First-principles data

According to r2SCAN on r2SCAN+rVV10 geometries, a Cl atom (bonded to 2 Hf of the surface) of reacted SiMe2Cl2 (split into C2H6ClSi (on Hf and O) and Cl (on Hf)) on pristine monoclinic HfO2(-111) (coverage 0.76 per nm²) (remark: other products may be lower) has a ground-state QTAIM charge of Cl of -0.73 e, a final-state Bader charge of Cl, including the core-hole charge of 0.01 e and an increase in the adsorbate's Bader electron population with the core hole (an overestimate of the charge transfer) of 0.22.